In experiments on GaAs0.5Sb0.5 (alloy, F-43m), the band gap is 0.81 eV. At the PBE0 level, CuAu-ordered Ga2AsSb (P-4m2, no. 115) shows a calculated bandgap energy of 1.15 eV.

According to r²SCAN, TaRh4Al5 (P4/mmm, no. 123) has a calculated bandgap energy of 0.00 eV.